Simulation summary

According to DFT (PBEsol), ZnGeP2 (space group P-4m2) (+2% biaxial strain in the (001) plane) has an energy relative to the unstrained structure of 5.714 meV per atom and a ⟨σ<sub>∥</sub>⟩ (tension positive) of 2.484 GPa.
According to DFT-LDA, 1T-VSe<sub>2</sub> (space group P-3m1, #164) (+1.5% shear strain between [1-100] and [11-20]) (remark: doubtful) has an energy relative to the unstrained structure of 0.831 meV per atom and a τ of 0.962 GPa.
According to DFT (PBEsol), polar orthorhombic HfO<sub>2</sub> (space group Pca2<sub>1</sub>, #29) (-0.5% uniaxial strain along [100]) has an energy relative to the unstrained structure of 0.280 meV per atom and a uniaxial normal stress (compression negative) of -1.632 GPa.
At the DFT (PBEsol) level, CaMg<sub>2</sub>Bi<sub>2</sub> (space group P-3m1, #164) (+1.5% biaxial strain in the (0001) plane) shows an energy relative to the unstrained structure of 3.291 meV per atom and a ⟨σ<sub>∥</sub>⟩ (tension positive) of 1.185 GPa.
At the DFT (PBEsol) level, ZnSiN<sub>2</sub> (space group R-3m, #166) (+0.5% uniaxial strain along [0001]) shows an energy relative to the unstrained structure of 0.227 meV per atom and a uniaxial normal stress (compression negative) of 2.340 GPa.
At the PET-OMat-S (machine-learned potential) level, fluorite-type CoSi2 (space group Fm-3m) (+6.75% shear strain between [110] and [001]) shows an energy relative to the unstrained structure of 15.17 meV per atom and a τ of 5.200 GPa.
According to r2SCAN meta-GGA, Ba<sub>2</sub>LaNbO<sub>6</sub> (space group I4/m, #87) (-1.6% uniaxial strain along [100]) has an energy relative to the unstrained structure of 1.672 meV per atom and a uniaxial normal stress (compression negative) of -2.078 GPa.
According to GFN1-xTB (tight binding), Si<sub>3</sub>Ge<sub>2</sub>Sn (space group I-4m2, #119) (-3.6% uniaxial strain along [001]) has an energy relative to the unstrained structure of 6.495 meV per atom and a uniaxial normal stress (compression negative) of -2.276 GPa.